Formula & Space group & Case & Theory & Remark & Result \\
\hline
cubic Mg3PCl3 & Pm-3m & - & GGA-PBEsol & - & average electron effective mass 0.35 m0 \\
orthorhombic Sn2Ge4SiC & Fmm2 & under uniaxial strain of +2.4% in the [001] direction & SevenNet-0 (machine-learned potential) & doubtful: it relaxed to a cell whose proportions differ from the given one's by over 8% & mean atomic volume 22.6 A^3/atom \\
SrAu2Si2 & I4/mmm & - & r²SCAN & - & electronic density of states near the Fermi level (within about 0.2 eV) 0.292 states/eV per atom \\
tetragonal Cs2Li4Br5Cl & I-42m & shear strain of +2.4% between the [100] and [001] directions & CAM-B3LYP & - & calculated band-gap energy 8.85 eV \\